Calculated properties

formula; symmetry; case; method; average volume per atom [Å³/atom]
RhTeBr; P3m1; -; LDA; 23.4
trigonal YInI; P-3m1; -; vdW-DF2; 36.2
Mn6PtAl; Pm-3; -; MACE-MPA-0 (machine-learned potential); 12.6
Ga4AlBAs6; P3m1; -2% biaxial strain in the (11-20) plane; GFN1-xTB (tight binding); 21.3